optB88-vdW predicts that AgAuZnSiS4 [I-4] has an electron band mass of 0.17 m0.
AK13 predicts that AgIn2F7 [R-3m] has an electron band mass of 0.56 m0.
r2SCAN+D4 gives C8H6F4 [P-1] (remark: doubtful) an electron band mass of 2.40 m0.
vdW-DF2 gives As3N5 [C2/c] an electron band mass of 0.33 m0.
rVV10 gives C10H6Tl2F4N4 [C2/m] (at 1 GPa) an electron band mass of 1.80 m0.
HSE06+D3(BJ) gives C9H14I6N2O4 [P21] an electron band mass of 1.92 m0.
rVV10 predicts that C22Cl14 [C2/m] has an electron band mass of 1.20 m0.
r²SCAN gives YScGa2N4 [I-4m2] an electron band mass of 0.50 m0.
TASK predicts that CaMg2As2O8 [R-3] has an electron band mass of 0.53 m0.
GLLB-SC predicts that TeAsI [P21/m] (+2.4% biaxial strain in the (100) plane, other dimensions held) has an electron band mass of 0.30 m0.
GGA-PBEsol gives ScTiTaO6 [P-31c] an electron band mass of 1.68 m0.
HSE predicts that Cs2UO2Cl4 [C2/m] (+1.5% biaxial strain in the (001) plane) (remark: doubtful) has an electron band mass of 7.86 m0.
GGA-PBEsol predicts that ordered In0.25Al0.75Sb0.25As0.75 [P3m1] ((0001) biaxial strain, ε = +1%) has an electron band mass of 0.08 m0.
vdW-DF2 gives BaSbO3 [C2/m] (remark: doubtful) an electron band mass of 0.27 m0.
When unstrained WO3 (P21/c) is measured, the electron mass is 0.9 m_e (298 K, approximate value). LDA gives h-WO3 [P6/mmm] ((11-20) biaxial strain, ε = -1%) an electron band mass of 0.22 m0.
SCAN gives Cu2CdGeS3Se [Cm] an electron band mass of 0.10 m0.
HSE predicts that La5AgS8 [I-4] ((100) biaxial strain, ε = +0.8%) has an electron band mass of 0.72 m0.
r2SCAN+D3(BJ) gives LuInTe3 [Cmc21] an electron band mass of 0.31 m0.
r²SCAN predicts that Na2ZnSiSe4 [I-4] has an electron band mass of 0.25 m0.
vdW-DF2 gives CuYS2 [P-4m2] an electron band mass of 0.31 m0.
vdW-DF-C09 predicts that beta-V2O5 (remark: doubtful) has an electron band mass of 1.00 m0.
r2SCAN+D3(BJ) gives C4H6N4O3Se2 [P-1] (at 3 GPa) an electron band mass of 2.02 m0.
LDA gives RbIF6 [R-3m] an electron band mass of 2.07 m0.
MS-B86bl predicts that Zn2CdTe3 [Cmc21] has an electron band mass of 0.09 m0.
r²SCAN gives MgHg2Zn3Se6 [Pmm2] an electron band mass of 0.09 m0.
N12 predicts that C4H3N3 [Pc] ([001] axis strained uniaxially by +3%) (remark: doubtful) has an electron band mass of 3.45 m0.
GGA-PBEsol gives PbMn2F6 [P-31m] (cell parameters taken from PbCo2F6) an electron band mass of 0.59 m0.
EV93 predicts that Zn2HgS3 [P1] has an electron band mass of 0.21 m0.
r²SCAN predicts that HfZrMo4O16 [C2] (+0.5% biaxial strain in the (001) plane) has an electron band mass of 1.64 m0.
r2SCAN+rVV10 gives C22H14N2 [P21/c] (external pressure of 1 GPa) an electron band mass of 1.39 m0.
AM05 gives ordered MgZr0.75Ti0.25O3 [P4/mmm] (external pressure of 2 GPa) an electron band mass of 0.28 m0.
HSE06+D3(BJ) gives C7H11NO5 [P-1] ([010] axis strained uniaxially by +1%) (remark: doubtful) an electron band mass of 6.13 m0.